Simulation summary

* (100)-oriented LaPdNiGe2 surface [P4/nmm, No. 129], 8.4 Å thick layer: DFT (PBEsol) surface formation energy 1.3 J m-2
* Mo2SeTe3 [Cm, No. 8]: rVV10 (remark: without LO-TO splitting) highest phonon wavenumber at q = 0 (without LO–TO splitting) 287 cm^-1
* L12 TiPt3 [Pm-3m], Ba substituting for Ti, 1 in 8: DFT (r2SCAN) (remark: doubtful) ΔE_sub 3.2 eV
* Ca3Mg2Ag [P4/mmm, No. 123], neutral point defect Mg(Ag), 24-atom host supercell: DFT-LDA average DOS within approximately ±0.4 eV of the Fermi level 0.820 states/eV per atom
* D0c Pt3Al: DFT (r2SCAN) unit-cell edge length a 5.471 Å, length of lattice vector c 7.884 Å
* Ta2Mo3S10, neutral point defect S(Mo) (site 3 of 3) in a sheet, 30-atom host supercell: HISS+SOC calculated widest gap in the density of states around EF 0.839 eV, calculated energy separation between the highest filled and lowest empty states 0.000 eV
* AgSnBi [F-43m], neutral Sn-on-Ag antisite, 24-atom cell: MGGAC average DOS within approximately ±0.4 eV of the Fermi level 0.354 states/eV per atom
* (10-10)-oriented LaScNi2Ga2 surface [P-3m1, No. 164], 11.0 Å thick layer: r²SCAN+rVV10 surface formation energy 1.9 J m-2
* HgO [P3221], Tl substituting for Hg, 1 in 12: hybrid DFT (HSE06) (remark: doubtful: it includes the strain energy of another functional's geometry) ΔE_sub 0.3 eV
* (100)-oriented LaTaGe surface [P4/nmm, No. 129], 4.0 Å thick layer: DFT (PBEsol) surface formation energy 1.6 J m-2
* Ti2C [I41/amd], V substituting for Ti, 1 in 16: DFT (r2SCAN) unit-cell edge length a 6.074 Å, length of lattice vector c 8.593 Å, ⟨dNN⟩ (dopant site, 3-fold coordination) 2.007 Å, per-atom volume change ΔV/V0 -1.027 %
* ScInGa2O6 [Imm2, No. 44]: r²SCAN+D3(BJ) (remark: doubtful: it includes the strain energy of another functional's geometry) enthalpy of mixing ΔH_mix from the P63/mmc end members InGaO3 and ScGaO3 15.66 meV/atom
* cubic ZrV2O7 [Pa-3, No. 205], point defect Y(Zr), substitution level 1/4: DFT (r2SCAN) total magnetic moment per cell 1 μ_B, maximum local spin moment 0.055 μ_B
* (010)-oriented Rb2ZrCl4Br2 surface [C2/m, No. 12], 3.6 Å thick layer: DFT (PBEsol) electron affinity 3.5 eV
* (11-20)-oriented CaAuAs surface [P63mc, No. 186], 6.6 Å thick layer: DFT (PBEsol) electron affinity 3.4 eV
* (11-20)-oriented UCu2As2 surface [P-3m1, No. 164], 4.0 Å thick layer: DFT (PBEsol) average nearest-neighbor distance 2.462 Å, film thickness (nucleus to nucleus) 2.346 Å, shortest interatomic distance d_min 2.381 Å